Ta(NH₂)I₅(ads) → TaI₅(ads) + NH₂(ads) on ε-TaN(101̄1) (N termination) | r2SCAN+rVV10//rev-vdW-DF2 (remark: the same calculation in rev-vdW-DF2 missed its lab check; the path may rise further; only an estimate, as no saddle converged; a reactant or product has no intact minimum) | ETS − EIS, with the adsorbed reactant as initial state 0.24 eV
cleavage of chlorine from surface-bound Al(C₂H₅)Cl₂, with Al(C₂H₅)Cl and Cl both staying adsorbed, on NiAl(100) terminated by aluminum | optB88-vdW//rev-vdW-DF2 (remark: the same calculation in rev-vdW-DF2 missed its lab check) | ETS − EIS, with the adsorbed reactant as initial state 0.23 eV | ETS − E(gas-phase reactant) -2.47 eV
H₂O₂(ads) → OOH(ads) + H(ads) on acetylacetonate-covered Rh(111) (1.9 ligands/nm²), 1.57 nm² cell, acac: acetylacetonate | r2SCAN+rVV10//rev-vdW-DF2 (remark: the same calculation in rev-vdW-DF2 missed its lab check on clean surfaces' barriers; an adsorbed state may be short-lived; only an estimate, as no saddle converged; the slab's lower magnetic state isn't used; a reactant or product has no intact minimum; further bonds break past the saddle) | ETS − EIS, with the adsorbed reactant as initial state 0.60 eV
ligand dissociation Ti(CH₃CH(CH₂)O)* → Ti* + CH₃CH(CH₂)O* on the mixed Si/Ti-terminated (0001) face of Ti₅Si₃ | r2SCAN+rVV10//rev-vdW-DF2 (remark: the same calculation in rev-vdW-DF2 missed its lab check; run without spin, with rev-vdW-DF2's change with spin added; the barrier may be too low, as DFT didn't follow the whole path) | ETS − EIS, with the adsorbed reactant as initial state 1.45 eV
elementary step SiH(CH₃)₃* → Si(CH₃)₃* + H* on the Ru(0001) surface precovered by 3.1 Me-amd nm⁻², 1.59 nm² cell, Me-amd: N,N'-dimethylacetamidinate | RPBE//rev-vdW-DF2 (remark: the barrier may be too high, as the path starts above the reactants' lowest state; the reactant is unbound in this method, so this means little) | ETS − EIS, with the adsorbed reactant as initial state 2.89 eV
SiIOC(CH₃)(CHC(CH₃)(O))(ads) → acac(ads) + SiI(ads) on CoSi₂(110) (Co/Si-terminated), acac: acetylacetonate | r2SCAN+rVV10//rev-vdW-DF2 (remark: the same calculation in rev-vdW-DF2 missed its lab check; the saddle has no imaginary mode on a rigid slab; the surface itself rearranges; the barrier may be too low, as DFT didn't follow the whole path) | ETS − EIS, with the adsorbed reactant as initial state 0.53 eV
the reaction AlI3* → AlI2* + I* on Al-terminated θ-CuAl2(001) precovered with 2.2 Me-amd per nm², 1.83 nm² cell, Me-amd: N,N'-dimethylacetamidinate | r2SCAN+rVV10//rev-vdW-DF2 (remark: the same calculation in rev-vdW-DF2 missed its lab check on clean surfaces' barriers; the layer rearranges into a higher form than its reference, and a lower one may exist; the layer has a lower arrangement that the search missed) | ETS − EIS, with the adsorbed reactant as initial state 0.37 eV
Hf(CH₃O)(CH₃)* dissociation into Hf(CH₃O)* and CH₃* on the Hf/N-terminated HfN(100) surface | rev-vdW-DF2 (remark: this method missed its lab check) | ETS − EIS, with the adsorbed reactant as initial state 1.49 eV
reaction Ti(CH3)2Cp2* → Ti(CH2)(CH3)Cp2* + H* on N/Ti-terminated TiN(100) | optB88-vdW//rev-vdW-DF2 (remark: the same calculation in rev-vdW-DF2 missed its lab check) | ETS − EIS, with the adsorbed reactant as initial state 1.25 eV | ETS − E(gas-phase reactant) 0.20 eV
reaction Al(CH3CH(CH2)CH3)2(Cp)* → Al(CH3CH(CH2)CH3)2* + (Cp)* on Al/Cu-terminated η2-CuAl(001) (axes b < c < a) | RPBE//rev-vdW-DF2 (remark: an adsorbate's ring lies on the surface, and has nearly left its metal; the reactant is unbound in this method, so this means little; the top lies below the separated reactants or products) | ETS − EIS, with the adsorbed reactant as initial state -0.01 eV
bond-breaking step HCOOH* → CHOH* + O* on iodine-precovered molybdenum (110), 5.3 I nm⁻², lateral cell area: 1.12 nm² | optB88-vdW//rev-vdW-DF2 (remark: the same calculation in rev-vdW-DF2 missed its lab check on clean surfaces' barriers) | ETS − EIS, with the adsorbed reactant as initial state 0.15 eV | reverse activation energy relative to the separately adsorbed products 1.11 eV | difference in gas-referenced transition-state energy between the covered and clean surfaces (covered − clean) 0.70 eV
reaction AlH3(N(CH3)3)* → AlH3* + N(CH3)3* on Al/Ir-terminated IrAl(110) precovered with 2.9 PF3 per nm², lateral cell area: 1.02 nm² | RPBE//rev-vdW-DF2 (remark: a bond is so stretched that an adsorbate may be little more than its pieces; it may split as it lands; only an estimate, as no saddle converged) | ETS − EIS, with the adsorbed reactant as initial state 0.94 eV
WOF₄* dissociation into WOF₃* and F* on the Si-terminated (112) surface of tetragonal WSi₂ with 5.6 preadsorbed I atoms per nm², lateral cell area: 1.24 nm² | rev-vdW-DF2 (remark: this method missed its lab check on clean surfaces' barriers; the surface itself rearranges; the layer has a lower arrangement that the search missed; the layer rearranges into a higher form than its reference, and a lower one may exist; may include a further rebuilding of the surface) | ETS − EIS, with the adsorbed reactant as initial state 1.09 eV
reaction Ir(C2H4)2(Cp)* → Ir(C2H4)2* + (Cp)* on Ir(211) precovered with 7.7 O per nm², lateral cell area: 1.82 nm² | rev-vdW-DF2 (remark: this method missed its lab check on clean surfaces' barriers; the barrier may be too high, as the path starts above the reactants' lowest state; a lower path may have been missed; DFT didn't follow the whole path) | ETS − EIS, with the adsorbed reactant as initial state 1.28 eV
reaction Mo(N(CH3)2)4* → Mo(N(CH3)2)3* + N(CH3)2* on Si-terminated tetragonal MoSi2(112) precovered with 1.2 N(CH3)2 per nm², lateral cell area: 1.65 nm² | optB88-vdW//rev-vdW-DF2 (remark: the same calculation in rev-vdW-DF2 missed its lab check on clean surfaces' barriers; the saddle has no imaginary mode on a rigid slab; the barrier may be too low, as DFT didn't follow the whole path) | ETS − EIS, with the adsorbed reactant as initial state 0.00 eV | reverse activation energy relative to the separately adsorbed products 2.30 eV | ETS − E(gas-phase reactant) -3.32 eV
elementary step *SiCl₂CH₃ → *SiClCH₃ + *Cl on the Si/Ti-terminated (131) facet of TiSi₂ (C54 structure, a < b < c) | r2SCAN+rVV10//rev-vdW-DF2 (remark: the same calculation in rev-vdW-DF2 missed its lab check) | ETS − EIS, with the adsorbed reactant as initial state 0.09 eV
the reaction SiH3CH3* → SiH2CH3* + H* on Ni/Si-terminated NiSi(111) precovered with 2.6 Si per nm², 1.16 nm² cell | optB88-vdW//rev-vdW-DF2 (remark: the same calculation in rev-vdW-DF2 missed its lab check on clean surfaces' barriers) | ETS − EIS, with the adsorbed reactant as initial state 0.39 eV | reverse activation energy relative to the separately adsorbed products 1.11 eV | ETS − E(gas-phase reactant) 0.00 eV | difference in gas-referenced transition-state energy between the covered and clean surfaces (covered − clean) 0.14 eV
HCl* → Cl* + H* bond scission on Si-terminated TaSi₂ (101̄2) pre-covered with 5.9 Si nm⁻², lateral cell area: 1.53 nm² | RPBE//rev-vdW-DF2 (remark: the search may have missed a lower arrangement of the layer) | ETS − EIS, with the adsorbed reactant as initial state 0.15 eV | reverse activation energy relative to the separately adsorbed products 1.31 eV | ETS − E(gas-phase reactant) 0.20 eV | difference in gas-referenced transition-state energy between the covered and clean surfaces (covered − clean) 0.01 eV
*AlCl → *Al + *Cl on the mixed Al/Ru-terminated RuAl(110) surface | optB88-vdW//rev-vdW-DF2 (remark: the same calculation in rev-vdW-DF2 missed its lab check) | ETS − EIS, with the adsorbed reactant as initial state 0.66 eV | ETS − E(gas-phase reactant) -2.29 eV
dissociation of adsorbed AlCl₃ into adsorbed AlCl₂ and Cl on N(CH₃)₂-precovered Al/Sc-terminated Al₃Sc(111) (4.3 N(CH₃)₂/nm²), lateral cell area: 1.16 nm² | rev-vdW-DF2 (remark: this method missed its lab check on clean surfaces' barriers; the layer rearranges into a higher form than its reference, and a lower one may exist; the saddle has no imaginary mode on a rigid slab; the surface itself rearranges) | ETS − EIS, with the adsorbed reactant as initial state 0.31 eV
the reaction Ta(CH3)3Cl2* → Ta(CH2)(CH3)2Cl2* + H* on Al-terminated Al3Ta(110) precovered with 17.2 Al per nm², 1.4 nm² cell | RPBE//rev-vdW-DF2 (remark: the barrier may be too high, as the path starts above the reactants' lowest state; a lower path, on which other bonds change too, may exist; the reactant is unbound in this method, so this means little) | ETS − EIS, with the adsorbed reactant as initial state 1.99 eV
scission of surface-bound CNH into surface-bound NH and a carbon adatom on Pt(111) | optB88-vdW//rev-vdW-DF2 (remark: the same calculation in rev-vdW-DF2 missed its lab check; the saddle has no imaginary mode on a rigid slab; a much lower path may exist) | ETS − EIS, with the adsorbed reactant as initial state 2.09 eV
reaction Pt(MeCp)(CH3)2* → Pt(MeCp)(CH3)* + CH3* on Si-terminated PtSi(011) (axes b < a < c) | rev-vdW-DF2 (remark: this method missed its lab check) | ETS − EIS, with the adsorbed reactant as initial state 0.56 eV
CCHCHCHC* → CCHCHCC* + H* step on Al-terminated D0₂₃-ZrAl₃(110) | RPBE//rev-vdW-DF2 | ETS − EIS, with the adsorbed reactant as initial state 1.18 eV
SiHCl₃(a) → SiCl₃(a) + H(a) on Si-terminated NbSi₂(101̄2) predosed to a coverage of 16.3 F atoms/nm², lateral cell area: 1.53 nm² | rev-vdW-DF2 (remark: this method missed its lab check on clean surfaces' barriers; the surface itself rearranges; the layer has a lower arrangement that the search missed; the barrier may be too high, as the path starts above the reactants' lowest state; the layer rearranges into a higher form than its reference, and a lower one may exist; may include a further rebuilding of the surface) | ETS − EIS, with the adsorbed reactant as initial state 3.43 eV